First-principles data

According to DFT-PBEsol, WTiIr2O8 (Cmm2) (+1% biaxial strain in the (100) plane) has an average volume per atom of 11.0 Å3/atom. According to BLYP, rh-indium(III) oxide (+6.75% shear strain between [1-100] and [11-20]) (remark: doubtful) has a hole effective mass m_h* harmonically averaged over directions of 1.500 m₀.